Computed values

DFT-HSE06 run on MgAg3Zn3, (0001)-oriented film, thickness ≈ 9 Å, indices referred to the ordered cell finished: theoretical band gap = 0.00 eV